DFT results

[HSE06, with the vacuum from r2SCAN+rVV10] orthorhombic SrGa₂Se₄ (Cccm), (011) surface: ionization energy of the lowest-energy surface (HSE06) = 6.51 eV, EA (HSE06) = 3.76 eV
[HSE06, with the vacuum from r2SCAN+rVV10] Tl3TaSe4 (I-43m), (110) surface: ionization energy of the lowest-energy surface (HSE06) = 5.58 eV, EA (HSE06) = 2.81 eV
[HSE06, with the vacuum from r2SCAN+rVV10] defect chalcopyrite HgIn₂Se₄, (100) surface: ionization energy of the lowest-energy surface (HSE06) = 6.58 eV, EA (HSE06) = 5.11 eV
[HSE06, with the vacuum from r2SCAN+rVV10] trigonal SrHgP₂S₆ (P312), (0001) surface: ionization energy of the lowest-energy surface (HSE06) = 7.11 eV, EA (HSE06) = 4.68 eV
[HSE06, with the vacuum from r2SCAN+rVV10] trigonal InGaS₃ (P3̄m1), (0001) surface: ionization energy of the lowest-energy surface (HSE06) = 5.73 eV, EA (HSE06) = 4.06 eV
[HSE06, with the vacuum from r2SCAN+rVV10] orthorhombic SrInS₂F (Pmmn), (001) surface: ionization energy of the lowest-energy surface (HSE06) = 6.82 eV, EA (HSE06) = 5.04 eV